Simulation summary

With r2SCAN+SOC, we obtain for double perovskite Ba$_2$ZnUO$_6$ (remark: The undoped crystal's own electrons and holes change the coefficient by 10 μV/K or more up to 10¹⁹ per cm³ at 900 K, and the second set's often at heavier doping and lower temperature too. Those values, of which some even have their sign reversed, hang on the gap, and on giving electrons and holes the same relaxation time. r2SCAN usually makes a gap too narrow. HSE06 gives these bands a gap of 3.27 eV; The electrons are so heavy that they may hop rather than move in bands, which the calculation assumes) an intrinsic thermopower at 900 K with a scattering rate proportional to the density of states of 959 μV K⁻¹.

With r2SCAN+SOC, we obtain for Fe(C$_4$H$_4$N$_8$)(SCN)$_2$·2H$_2$O (P$\bar{1}$, #2) (remark: The undoped crystal's own electrons and holes change the coefficient by 10 μV/K or more up to 10¹⁹ per cm³ at 600 K and up to 10²⁰ at 900 K, and the second set's often at heavier doping and lower temperature too. Those values hang on the gap, and on giving electrons and holes the same relaxation time. r2SCAN usually makes a gap too narrow; The holes are so heavy that they may hop rather than move in bands, which the calculation assumes) an intrinsic thermopower at 300 K with a scattering rate proportional to the density of states of -424 μV K⁻¹.